Relaxed structures from a DFT study of interstitial O near the interface of amorphous Al2O3 on β-Ga2O3(-201)

They can include metastable forms and reference structures, such as a clean host or a free molecule. Learned potentials proposed many of the starting structures, and made any amorphous part.

A periodic cell (Al96Ga120O325, charge -1, net moment 1 μB), relaxed in HSE06:
541
Lattice="10.9108 10.5813 0 -10.2616 10.5813 0 0 0 25.3893" pbc="T T T"
Al 0.464 9.926 0.017
Al 0.783 20.518 0.019
Ga -4.616 8.682 0.107
Ga 5.969 8.683 0.115
Ga 3.683 6.645 0.225
Ga 3.996 17.236 0.212
Ga -0.714 2.257 0.342
Ga 1.699 4.228 0.446
Ga -2.434 10.723 0.41
Ga 8.154 10.731 0.417
Ga -0.388 12.818 0.354
Ga 2.006 14.812 0.436
O 3.382 4.846 0.825
O -5.141 6.937 0.761
O 5.455 6.938 0.768
O 3.695 15.433 0.811
O -2.966 9.06 0.997
O 7.604 9.082 1.02
O 0.984 2.664 1.069
O 0.408 5.505 1.064
O -5.823 9.953 1.081
O 4.768 9.951 1.105
O 1.311 13.241 1.068
O 0.722 16.096 1.056
O -1.864 16.727 1.145
O -2.184 6.125 1.161
O -0.664 11.031 1.161
O 9.912 11.053 1.168
O -3.611 12.019 1.241
O -6.376 12.489 1.237
O 4.21 12.487 1.24
O -4.062 14.596 1.159
O 6.533 14.598 1.159
O 2.623 7.682 1.289
O -0.08 8.472 1.295
O -8.754 10.424 1.297
O 1.854 10.416 1.311
O 6.976 12.017 1.262
O 2.93 18.273 1.275
O 0.222 19.079 1.301
O -1.769 3.382 1.416
O -1.459 13.969 1.383
Ga -4.136 5.882 2.005
Ga -3.804 16.463 2.015
Ga -7.372 9.28 2.135
Ga -5.914 14.336 2.107
Ga 4.66 14.343 2.083
Ga 1.052 7.175 2.248
Ga -1.883 8.008 2.157
Ga 3.222 9.266 2.167
Ga -8.19 12.18 2.213
Ga 2.403 12.176 2.226
Ga 1.36 17.779 2.244
Ga -1.573 18.608 2.171
Ga -5.2 11.39 2.429
Ga 5.394 11.371 2.421
Ga -1.201 4.938 2.484
Ga -3.001 13.485 2.483
Ga 7.597 13.478 2.484
Ga -0.879 15.532 2.451
Ga 0.276 10.095 2.614
Ga 0.577 20.692 2.616
O 4.94 5.316 3.119
O -3.466 7.352 3.119
O 7.12 7.369 3.141
O 3.081 13.797 3.145
O 5.256 15.896 3.109
O 2.755 3.204 3.152
O -6.98 10.948 3.249
O -0.365 17.306 3.243
O -0.679 6.7 3.257
O 3.645 10.963 3.299
O -4.749 13.101 3.347
O 5.83 13.106 3.336
O -2.592 15.248 3.318
O -2.914 4.629 3.364
O 2.087 6.016 3.432
O -6.3 8.182 3.392
O 4.297 8.176 3.421
O 1.503 8.819 3.401
O -1.311 9.42 3.41
O 9.253 9.453 3.441
O -4.103 10.224 3.426
O 2.399 16.612 3.415
O 1.796 19.412 3.401
O 0.624 1.073 3.48
O 6.459 10.252 3.511
O 0.953 11.655 3.46
O -1.91 12.321 3.529
O 0.262 14.506 3.535
O -0.053 3.918 3.571
O 8.655 12.343 3.602
Ga 3.793 6.488 3.974
Ga -4.598 8.53 3.97
Ga 5.992 8.533 4.023
Ga 4.105 17.08 3.95
Ga 1.669 4.347 4.086
Ga -2.448 10.662 4.089
Ga -0.252 12.842 4.123
Ga 1.977 14.942 4.056
Ga -0.574 2.259 4.158
Ga 8.12 10.681 4.162
Ga -0.81 6.863 5.135
Ga -7.126 11.09 5.106
Ga -0.502 17.477 5.118
Ga -3.011 4.758 5.216
Ga 1.409 8.93 5.247
Ga 3.529 11.089 5.162
Ga 5.709 13.223 5.199
Ga -2.687 15.384 5.172
Ga 1.693 19.53 5.243
Ga -4.818 13.153 5.275
O -5.395 11.435 5.514
O -3.091 13.673 5.613
O -1.302 5.186 5.721
O 0.876 7.252 5.727
O -7.532 9.415 5.722
O 3.096 9.409 5.737
O 5.232 11.531 5.711
O 7.408 13.653 5.748
O -0.977 15.803 5.683
O 1.18 17.854 5.727
O 1.528 4.463 5.949
O 3.69 6.576 5.878
O -4.718 8.675 5.855
O 5.879 8.696 5.905
O -2.537 10.771 5.909
O 1.831 15.07 5.919
O 3.997 17.182 5.856
O -0.7 2.38 6.005
O -4.163 5.946 5.957
O -1.96 8.023 5.954
O 0.243 10.144 5.959
O 8.021 10.833 6.001
O -8.183 12.284 5.999
O 2.404 12.286 5.967
O -0.358 12.974 5.96
O -5.984 14.37 5.987
O 4.559 14.414 5.95
O -3.836 16.534 5.969
O -1.643 18.633 5.965
O 0.539 20.743 6
Ga -4.361 10.418 6.825
Ga -6.504 8.347 6.934
Ga -1.343 9.596 6.949
Ga 5.182 15.962 6.944
Ga 0.517 1.131 7.009
Ga 2.734 3.226 7.023
Ga -0.272 4.133 6.993
Ga 4.886 5.342 6.981
Ga 1.922 6.216 6.965
Ga -3.523 7.485 6.957
Ga 7.065 7.475 6.982
Ga 4.111 8.335 6.953
Ga 9.238 9.585 7
Ga 6.262 10.475 6.977
Ga 0.825 11.711 6.972
Ga -2.148 12.622 6.97
Ga 8.44 12.605 7.019
Ga 3.004 13.828 6.977
Ga 0.045 14.735 6.952
Ga 2.226 16.814 6.954
O -3.965 12.154 7.433
O 2.522 7.785 7.947
O -5.88 9.893 7.929
O -0.927 11.359 7.928
O -1.499 14.191 7.941
O 2.844 18.364 7.946
O 0.933 2.898 8.011
O -1.85 3.575 8.005
O 3.119 5.018 8.008
O 0.351 5.664 7.995
O -5.312 7.129 7.966
O 5.283 7.119 7.992
O 7.464 9.229 7.999
O -3.151 9.259 7.961
O 4.718 9.892 7.972
O 9.645 11.359 8.014
O 6.874 12.026 7.999
O 1.255 13.499 7.983
O 3.435 15.611 7.982
O 0.678 16.252 7.99
O -2.498 6.423 8.215
O -0.316 8.525 8.199
O -8.703 10.643 8.234
O 1.88 10.642 8.197
O 4.059 12.769 8.205
O 6.226 14.898 8.211
O -2.169 16.993 8.242
O 0.016 19.103 8.232
O -6.489 12.776 8.291
O -4.342 14.884 8.256
Ga -3.003 4.761 8.8
Ga -0.805 6.857 8.782
Ga 1.373 8.972 8.761
Ga -6.996 11.088 8.774
Ga 3.565 11.088 8.755
Ga -4.721 13.158 8.846
Ga 5.734 13.227 8.788
Ga -2.654 15.31 8.832
Ga -0.477 17.425 8.802
Ga 1.713 19.545 8.782
O -2.949 12.384 9.301
Ga -5.415 7.257 9.839
Ga -3.263 9.394 9.832
Ga -1.199 11.565 9.811
Ga 0.795 3.044 9.87
Ga 2.995 5.143 9.881
Ga 5.172 7.245 9.863
Ga 7.345 9.366 9.863
Ga 9.521 11.492 9.871
Ga 1.094 13.628 9.852
Ga 3.306 15.731 9.854
O 0.575 11.945 10.344
O 0.304 1.359 10.412
O 2.482 3.476 10.436
O -3.727 7.699 10.401
O 6.863 7.688 10.425
O -1.573 9.834 10.379
O 9.036 9.81 10.418
O 2.807 14.052 10.391
O 4.999 16.168 10.421
O 4.678 5.585 10.46
O -0.37 4.24 10.636
O -0.92 6.999 10.648
O -6.58 8.432 10.627
O 4.004 8.438 10.628
O 1.243 9.103 10.623
O 6.182 10.572 10.618
O -7.146 11.201 10.642
O 3.435 11.227 10.614
O 8.362 12.694 10.638
O 5.621 13.354 10.65
O 1.583 19.666 10.641
O -3.112 4.895 10.666
O 1.834 6.34 10.675
O -4.425 10.55 10.67
O -4.974 13.353 10.741
O -0.035 14.823 10.68
O -2.761 15.445 10.706
O 2.164 16.922 10.668
O -0.585 17.568 10.672
O -1.992 12.575 11.203
Ga -0.53 8.783 11.64
Ga 4.62 9.993 11.622
Ga -8.903 10.865 11.629
Ga 1.623 10.896 11.592
Ga 6.801 12.112 11.645
Ga 3.849 12.999 11.649
Ga -1.921 3.664 11.657
Ga 0.251 5.782 11.678
Ga -2.7 6.646 11.691
Ga 2.437 7.891 11.664
Ga -5.957 9.974 11.657
Ga -3.795 12.093 11.712
Ga -6.723 13.001 11.689
Ga 6.024 15.115 11.702
Ga 0.606 16.353 11.696
Ga -2.379 17.219 11.714
Ga 2.785 18.455 11.666
Ga -0.178 19.317 11.67
Ga -1.559 14.308 11.818
Ga -4.566 15.103 11.757
O -2.071 8.185 12.645
O 0.066 10.348 12.599
O -8.29 12.399 12.639
O 2.297 12.408 12.613
O 0.439 20.875 12.621
O 4.096 3.983 12.696
O -4.266 6.075 12.689
O -7.716 9.606 12.683
O 2.848 9.638 12.654
O 5.049 11.766 12.71
O 7.252 13.887 12.735
O 4.452 14.546 12.653
O -3.952 16.684 12.699
O -1.746 18.771 12.658
O -0.882 2.586 12.837
O -1.475 5.429 12.766
O 0.666 7.571 12.775
O 5.665 8.933 12.84
O 7.838 11.037 12.84
O -5.556 11.756 12.761
O -3.365 13.961 12.842
O -1.147 16.031 12.816
O 1.007 18.12 12.794
O 1.271 4.699 12.87
O -4.92 8.902 12.869
O 1.647 15.284 12.877
O 3.44 6.871 12.968
O -2.835 11.021 12.984
O 3.79 17.435 12.959
O -0.508 13.283 13.05
Ga 9.538 11.487 13.346
Ga -1.111 11.575 13.279
Ga 0.813 3.011 13.388
Ga 7.353 9.362 13.411
Ga 2.939 5.175 13.47
Ga -5.424 7.262 13.48
Ga 5.144 7.29 13.467
Ga -3.232 9.32 13.452
Ga 1.214 13.608 13.46
Ga 3.313 15.743 13.468
Al 2.777 9.763 14.42
Al -7.793 9.728 14.451
Al 4.996 11.8 14.514
Al 7.216 13.968 14.532
Al -1.447 5.506 14.588
Al 0.546 7.666 14.586
Al -5.602 11.801 14.557
Al -3.409 14 14.613
Al -1.136 16.086 14.641
Al 0.884 18.219 14.608
O 4.436 10.168 14.936
O -6.146 10.159 14.971
O 6.624 12.346 14.996
O -2.037 3.883 15.071
O 0.182 6 15.116
O 2.146 8.269 15.147
O 1.622 10.864 15.144
O -3.994 12.376 15.072
O 0.507 16.556 15.133
O 0.723 2.897 15.215
O -8.973 10.818 15.153
O -1.184 11.592 15.177
O 9.407 11.559 15.184
O -1.751 14.491 15.16
O 6.002 15.114 15.215
O 2.483 18.815 15.169
O 2.849 5.053 15.278
O -2.57 6.681 15.317
O -5.248 7.367 15.326
O 5.327 7.399 15.313
O -3.329 9.47 15.291
O 7.258 9.502 15.254
O 1.133 13.563 15.293
O -4.631 15.155 15.264
O 3.225 15.636 15.276
O -2.259 17.279 15.342
O -0.608 8.774 15.395
O -6.752 12.901 15.386
O 3.867 12.894 15.369
O -0.279 19.336 15.404
Al -4.142 6.075 15.928
Al -8.417 12.289 16.012
Al 2.199 12.31 16.037
Al -3.843 16.693 15.962
Al -0.092 10.384 16.146
Al -2.942 11.259 16.11
Al 7.634 11.26 16.108
Al -6.221 14.497 16.125
Al 4.397 14.485 16.109
Al -0.941 2.736 16.205
Al -5.021 9.048 16.185
Al 5.553 9.072 16.157
Al 10.503 10.355 16.166
Al -0.626 13.316 16.229
Al -2.127 8.315 16.438
Al 8.453 8.301 16.429
Al 1.681 15.71 16.445
Al 1.359 5.185 16.454
Al 2.327 8.336 16.947
Al 2.656 18.883 16.973
O 0.104 1.371 17.124
O -4.622 10.692 17.085
O 5.959 10.714 17.058
O 0.428 11.964 17.126
O -2.285 12.822 17.112
O 8.3 12.846 17.058
O -0.092 4.179 17.182
O -1.864 10.206 17.234
O 8.71 10.207 17.236
O 0.204 14.764 17.21
O 1.502 6.809 17.346
O 6.735 8.078 17.336
O -6.646 9.036 17.271
O 3.94 9.058 17.254
O -3.653 5.248 17.396
O -3.836 8.064 17.353
O 1.03 9.473 17.442
O 2.982 14.753 17.436
O -3.344 15.841 17.419
O 1.822 17.355 17.352
O 2.659 4.215 17.454
O -7.667 11.606 17.549
O 1.355 20.033 17.455
O 2.924 11.618 17.564
O -1.275 7.2 17.709
O -5.173 14.1 17.693
O 5.423 14.109 17.675
O -0.962 17.781 17.714
Al -6.178 10.712 17.92
Al 4.412 10.721 17.918
Al -3.297 13.987 18.109
Al 7.304 13.991 18.082
Al -9.192 11 18.284
Al 1.386 11.01 18.284
Al -2.38 5.955 18.36
Al -2.057 16.528 18.373
Al 3.814 4.126 18.747
Al 0.328 7.429 18.692
Al 4.137 14.7 18.731
Al 0.645 17.997 18.688
Al -2.471 11.138 18.805
Al 8.111 11.118 18.814
Al -0.367 4.113 18.912
Al -0.06 14.689 18.934
O -2.118 4.264 18.974
O -1.811 14.843 19.001
Al -3.955 8.277 19.118
Al 6.622 8.273 19.11
O -3.647 12.5 19.187
O 6.95 12.501 19.163
O 0.117 5.75 19.558
O 2.101 7.91 19.636
O 0.426 16.331 19.565
O 2.432 18.49 19.624
O 4.171 5.57 19.684
O -3.105 6.809 19.725
O -5.66 8.343 19.716
O 4.918 8.346 19.711
O -3.038 9.641 19.7
O 7.542 9.632 19.702
O -5.911 11.027 19.67
O 4.693 11.027 19.666
O 4.494 16.145 19.669
O -2.788 17.394 19.727
O 0.451 2.879 19.863
O -0.283 8.59 19.922
O -1.124 11.273 19.887
O 9.456 11.265 19.891
O 0.778 13.46 19.869
O 0.041 19.166 19.921
O -9.108 10.758 19.954
O 1.484 10.761 19.954
O -6.787 13.526 20.014
O 3.807 13.524 20.006
Al 3.605 7.184 20.128
Al 3.935 17.762 20.116
Al -5.06 12.648 20.286
Al 5.541 12.65 20.278
Al 1.924 3.068 20.824
Al 1.228 9.112 20.844
Al -6.177 9.714 20.796
Al 4.411 9.717 20.795
Al 2.256 13.649 20.822
Al 1.554 19.686 20.841
Al -0.071 1.274 20.901
Al -1.531 9.613 20.858
Al 9.056 9.604 20.861
Al 0.257 11.858 20.903
O -4.464 14.301 20.983
O 6.13 14.299 20.975
Al 0.319 5.819 21.306
Al 5.348 15.879 21.342
Al 0.641 16.401 21.31
Al 5.024 5.301 21.355
Al -2.602 6.495 21.395
Al -2.28 17.077 21.396
O 1.657 4.657 21.675
O 1.982 15.239 21.67
O -1.353 5.233 21.838
O -6.495 6.863 21.799
O 4.092 6.87 21.809
O -7.675 9.427 21.764
O 2.914 9.43 21.765
O -1.031 15.817 21.837
O -1.94 8.029 21.919
O 0.011 10.242 21.913
O -1.616 18.611 21.918
O 0.332 20.821 21.915
O 1.557 1.825 21.958
O 0.901 7.313 22.006
O -4.866 12.054 21.978
O 5.729 12.056 21.974
O 1.893 12.406 21.956
O 1.228 17.899 21.999
O -4.182 6.237 22.072
O 6.405 6.242 22.082
O -5.048 9.321 22.082
O 5.539 9.323 22.082
O -1.104 2.206 22.237
O -0.771 12.788 22.239
O -2.442 10.543 22.318
O 8.141 10.538 22.324
Al -4.101 10.65 22.744
Al 6.482 10.65 22.749
O 4.286 4.413 22.78
Al -5.104 7.646 22.818
Al 5.484 7.651 22.825
Al -4.658 13.713 22.77
Al 5.926 13.715 22.764
O 4.608 14.989 22.767
Al -1.705 3.731 22.901
Al -1.377 14.312 22.902
Al 2.642 4.756 23.173
Al -1 11.222 23.213
Al 9.584 11.224 23.211
Al 2.966 15.338 23.167
O -3.401 3.695 23.494
O -3.071 14.271 23.498
Al -7.481 9.411 23.553
Al 3.108 9.408 23.555
Al 1.733 1.716 23.679
Al 0.98 7.364 23.735
Al -1.96 8.289 23.666
Al 2.057 12.298 23.678
Al 1.305 17.954 23.728
Al -1.635 18.883 23.662
O -3.67 7.962 23.976
O 6.919 7.976 23.982
O 2.053 3.405 24.15
O -7.208 11.113 24.099
O 3.378 11.111 24.101
O 2.379 13.987 24.146
O 2.2 6.13 24.216
O -0.721 7.031 24.236
O -6.32 8.158 24.178
O 4.274 8.164 24.187
O 2.521 16.715 24.207
O -0.395 17.631 24.23
O 1.533 8.944 24.257
O 1.851 19.534 24.254
O 0.231 1.027 24.353
O -0.846 4.139 24.41
O -1.163 9.717 24.39
O 9.414 9.73 24.398
O 0.564 11.599 24.355
O -4.989 12.99 24.409
O 5.591 12.996 24.409
O -0.509 14.742 24.394
O -4.384 10.493 24.495
O 6.192 10.5 24.501
O -1.994 12.24 24.672
O 8.579 12.251 24.679
Al 4.812 11.548 25.148
Al 7.139 13.453 25.149
Al -5.765 11.542 25.151
Al -3.441 13.447 25.158
Al -0.993 5.649 25.298
Al -0.676 16.245 25.282
